compound & system & method & remark & result \\
\hline
amorphous 1:3:6 indium-gallium-zinc oxide & O atom (bonded to 2 In and 1 Zn; to 3 In and 1 Zn without the defect; 3.63 Å from the defect) at interstitial H (charge -1; as a hydroxyl; nearest metals Zn at 2.5 Å, Zn at 2.6 Å, In at 2.7 Å, In at 2.8 Å and In at 3.1 Å) & HSE06 on r2SCAN geometries & such values missed their lab check; a learned potential made the glass; metals trap two of the electrons, and in HSE06 such forms are almost never as stable as charge +1 & quadrupole coupling C_Q of ¹⁷O -3.91 MHz \\
amorphous 1:4:1 indium-gallium-zinc oxide & O atom (bonded to 1 In and 2 Ga; 2.44 Å from the defect) at interstitial H (charge -1; as a hydroxyl; nearest metals Ga at 2.3 Å, Ga at 2.5 Å, Ga at 2.5 Å, Ga at 2.6 Å and Ga at 2.7 Å) & LAK on r2SCAN geometries & such values missed their lab check; a learned potential made the glass; it may ionize in a larger cell; metals trap two of the electrons, and in HSE06 such forms are almost never as stable as charge +1 & quadrupole coupling C_Q of ¹⁷O 4.75 MHz \\
amorphous 4:1:1 indium-gallium-zinc oxide & O atom (bonded to 3 In and 1 Zn at 2.06 to 2.22 Å), no defects, quench #5 & r2SCAN with semicore states & such values missed their lab check; a learned potential made the glass & quadrupole coupling C_Q of ¹⁷O 2.69 MHz \\
amorphous 1:2:1 indium-gallium-zinc oxide & O atom (bonded to 2 In and 1 Ga; 2.86 Å from the defect) at an O vacancy with two H 2.2 and 4.7 Å away (charge +2; as one H on metal and a hydroxyl; the missing O was bonded to 2 In, 1 Ga and 1 Zn; the metals nearest to the vacant site are Zn at 2.0 Å, Ga at 2.1 Å, In at 2.5 Å, In at 2.9 Å and Ga at 3.2 Å) & r2SCAN & such values missed their lab check; a learned potential made the glass & quadrupole coupling C_Q of ¹⁷O 4.73 MHz; field-gradient asymmetry η 0.39 \\
a-InZnO (In:Zn = 1:5) & O atom (bonded to 1 In and 3 Zn at 1.97 to 2.21 Å), no defects, quench #4 & LAK on r2SCAN geometries & such values missed their lab check; a learned potential made the glass & quadrupole coupling C_Q of ¹⁷O -2.20 MHz \\
a-Ga2O3 & O atom (bonded to 3 Ga; 2.77 Å from the defect) at an O vacancy with one H 3.0 Å away (charge -1; as H on metal; the missing O was bonded to 3 Ga; the metals nearest to the vacant site are Ga at 1.0 Å, Ga at 1.8 Å, Ga at 2.5 Å, Ga at 3.0 Å and Ga at 3.2 Å) & r2SCAN & such values missed their lab check; a learned potential made the glass; metals trap two of the electrons; includes a lasting rearrangement of the glass & quadrupole coupling C_Q of ¹⁷O 4.64 MHz; field-gradient asymmetry η 0.46 \\
a-InZnO (In:Zn = 5:1) & O atom (bonded to 2 In and 1 Zn; to 2 In and 2 Zn without the defect; 3.56 Å from the defect) at interstitial H (charge +1; as a hydroxyl; nearest metals In at 2.6 Å, In at 2.6 Å, In at 2.6 Å, In at 2.8 Å and In at 3.4 Å) & LAK on r2SCAN geometries & such values missed their lab check; a learned potential made the glass; the sign means little, as η is near 1 & quadrupole coupling C_Q of ¹⁷O -1.01 MHz \\
a-GaZnO (Ga:Zn = 2:1) & O atom (bonded to 2 Ga and 1 Zn; 2.78 Å from the defect) at an O vacancy holding one H (charge +1; as H on metal; the missing O was bonded to 2 Ga and 1 Zn; nearest metals Ga at 1.7 Å, Zn at 2.0 Å, Ga at 2.5 Å, Zn at 2.9 Å and Ga at 3.1 Å) & HSE06 on r2SCAN geometries & such values missed their lab check; a learned potential made the glass; includes a lasting rearrangement of the glass & quadrupole coupling C_Q of ¹⁷O 5.34 MHz \\
amorphous In-Ga oxide (In:Ga = 1:1) & O atom (neighbours In at 2.05 Å (which has 4 O), In at 2.28 Å (6 O), In at 2.29 Å (6 O), In at 2.56 Å (7 O); 3.61 Å from the defect) at an O vacancy holding two H (charge 0; as two H on metals; the missing O was bonded to 3 In and 1 Ga; nearest metals In at 1.9 Å, In at 2.1 Å, Ga at 2.4 Å, In at 2.5 Å and In at 3.9 Å) & r2SCAN & such values missed their lab check; a learned potential made the glass & quadrupole coupling C_Q of ¹⁷O -3.67 MHz; field-gradient asymmetry η 0.72 \\
a-InZnO (In:Zn = 1:3) & O atom (bonded to 1 In and 3 Zn; 2.88 Å from the defect) at interstitial H (charge -1; as a hydroxyl; nearest metals Zn at 2.4 Å, Zn at 2.7 Å, Zn at 2.7 Å, In at 2.8 Å and In at 2.9 Å) & HSE06 on r2SCAN geometries & such values missed their lab check; a learned potential made the glass; it may ionize in a larger cell; metals trap two of the electrons, and in HSE06 such forms are almost never as stable as charge +1; includes a lasting rearrangement of the glass & quadrupole coupling C_Q of ¹⁷O -2.16 MHz \\
amorphous 1:1:2 indium-gallium-zinc oxide & O atom (bonded to 1 In, 1 Ga and 1 Zn; 3.49 Å from the defect) at interstitial H (charge -1; as a hydroxyl; nearest metals Zn at 2.5 Å, Zn at 2.6 Å, Ga at 2.7 Å, In at 2.9 Å and Zn at 3.0 Å) & HSE06 on r2SCAN geometries & such values missed their lab check; a learned potential made the glass; metals trap two of the electrons, and in HSE06 such forms are almost never as stable as charge +1; includes a lasting rearrangement of the glass & quadrupole coupling C_Q of ¹⁷O 5.00 MHz \\
a-InGaO (In:Ga = 2:1) & O atom (neighbours Ga at 1.88 Å (which has 5 O), Ga at 1.98 Å (6 O), In at 2.18 Å (5 O), In at 2.50 Å (4 O); 2.75 Å from the defect) at an O vacancy (charge 0; the missing O was bonded to 4 In; nearest metals In at 1.6 Å, In at 2.2 Å, In at 2.2 Å, In at 2.6 Å and In at 3.6 Å) & r2SCAN & such values missed their lab check; a learned potential made the glass & quadrupole coupling C_Q of ¹⁷O 3.61 MHz; field-gradient asymmetry η 0.88 \\
a-InZnO (In:Zn = 1:1) & O atom (bonded to 3 In and 1 Zn; 3.84 Å from the defect) at interstitial H (charge +1; as a hydroxyl; nearest metals In at 2.4 Å, Zn at 2.4 Å, In at 2.7 Å, Zn at 2.7 Å and In at 2.7 Å) & HSE06 on r2SCAN geometries & such values missed their lab check; a learned potential made the glass & quadrupole coupling C_Q of ¹⁷O 2.51 MHz \\
amorphous In-Zn oxide (In:Zn = 2:1) & O atom (bonded to 3 In and 1 Zn at 2.04 to 2.21 Å), defect-free, quenched sample 8 & r2SCAN with semicore states & such values missed their lab check; a learned potential made the glass & quadrupole coupling C_Q of ¹⁷O -2.42 MHz \\
a-InGaO (In:Ga = 3:1) & O atom (bonded to 2 In and 1 Ga at 1.82 to 2.30 Å), no defects, quench #8 & r2SCAN with semicore states & such values missed their lab check; a learned potential made the glass & quadrupole coupling C_Q of ¹⁷O 4.73 MHz \\
a-GaZnO (Ga:Zn = 1:1) & O atom (bonded to 1 Ga and 3 Zn; 3.13 Å from the defect) at an O vacancy holding one H (charge -1; as H on metal; the missing O was bonded to 2 Ga and 1 Zn; nearest metals Ga at 1.2 Å, Ga at 1.8 Å, Zn at 2.1 Å, Ga at 3.4 Å and Ga at 3.7 Å) & LAK on r2SCAN geometries & such values missed their lab check; a learned potential made the glass; metals trap two of the electrons & quadrupole coupling C_Q of ¹⁷O 2.17 MHz \\